[r2SCAN+rVV10] cubic Y4Si3 [I-43d]: net spin moment = 0.00 μB per atom
[r2SCAN+rVV10] rhombohedral NaBa6NbB6O18 [R-3]: mass per unit volume = 4.83 g cm⁻³, signed distance to the hull of all other phases (positive above) = 32 meV atom⁻¹, crystal binding energy relative to isolated atoms = 6.43 eV/atom
[r2SCAN meta-GGA] Y3S4 [I4/mmm], (100) surface: vacuum work function = 3.00 eV
[r2SCAN meta-GGA] (210) fluorite CdF2 surface: adsorption energy of CO calculated with this run's functional = -0.46 eV